* bare w-ZnO(10$\bar{1}$0), surface Zn atom (bonded to 3 O, and to N of the adsorbate; 0.1 Å above the adsorbate-free surface's top heavy atom; one of 3 alike) beside the adsorbed product of the step Hf(NMe2)3* → Hf(NMe2)2* + NMe2* (earlier: Hf(NMe2)4 dissociates at its bond to NMe2), at a coverage of 0.75/nm²: PBEsol ΔSCF on r2SCAN+rVV10 geometries (remark: its lab check passed, but had no case like this; the product may have lower forms) ΔBE(Zn 2p3/2) vs. the substrate peak 0.29 eV
* bare amorphous InGaZnO4, surface Zn atom (bonded to 3 O; 1.7 Å below the adsorbate-free surface's top heavy atom) beside intact adsorbed SiMe3(NHSiMe3), coverage 0.86 per nm²: PBEsol ΔSCF on r2SCAN+rVV10 geometries (remark: its lab check passed, but had no case like this; one small patch, and a learned potential made the glass; a bond of the surface opens) ΔBE(Zn 2p3/2) vs. the substrate peak 0.87 eV